formula  symmetry  case  functional  remark  result  observed
(100)-oriented tetragonal RhCaSiN surface  P4/nmm, #129  3.9 Å thick layer  DFT-r2SCAN  -  mean nearest-neighbour (NN) spacing 1.987 Å; geometric slab thickness excluding atomic radii 1.993 Å; closest atom–atom distance 1.673 Å  -
Ag2Cu7  P-31m  (11-20) surface, 6.8 Å film  DFT-PBEsol  doubtful  mean density of states in a window of roughly ±0.2 eV centred on EF 0.371 states/eV per atom  -
cubic Rh3Nb  Pm-3m, #221  -  PBEsol+DMFT  -  largest persistent d-electron local moment in the paramagnet 0.065 μB; largest instantaneous d-electron local moment 1.705 μB  -
(100)-oriented tetragonal HgRb2GeSe4 surface  I-4, #82  3.9 Å thick layer  DFT (LDA)  doubtful: it includes the strain energy of another functional's geometry  surface energy per unit area 0.29 J m⁻²  -
orthorhombic MoHfV2O8  Cmm2, #35  -  r2SCAN-L  -  net magnetic moment μ 0.18 Bohr magnetons per atom  -
scheelite-type VYO4  -  -  optB86b-vdW  -  theoretical width of the largest electronic gap close to EF 2.768 eV; theoretical highest occupied to lowest unoccupied eigenvalue gap 2.768 eV  VYO4 (I41/amd): band gap 3.5 eV
PdYMg  -  (001) slab, ~13 Å thick, indexed on the ordered crystal's axes, outermost Y replaced by Yb  DFT-PBEsol  -  theoretical VBM–CBM gap 0.00 eV  -
Zr2Ta2MoC5  Imm2  (010) surface, 6.8 Å film  HISS  -  theoretical VBM–CBM gap 0.00 eV  -
cubic AgPd4Sr  F-43m, #216  substitutional Ca impurity at the Sr site, sublattice concentration 1/4  DFT-r2SCAN  -  ΔE_sub -0.28 eV  -
RhPdZnGa  F-43m  (110) surface, 12.7 Å film  DFT-PBEsol  -  surface energy per unit area 1.43 J m⁻²  -
(100)-oriented tetragonal Ni3Mn surface  I4/mmm, #139  7.0 Å thick layer  vdW-DF2  not the ground state  mean density of states in a window of roughly ±0.2 eV centred on EF 1.284 states/eV per atom; electron spin polarization in an energy window around EF -31.87 %; highest spin moment of any atom 3.827 μB  -
rhombohedral Al4Ni2RhIr  R-3m, #166  -  MACE-MPA-0 (machine-learned potential)  -  B0 190 GPa  -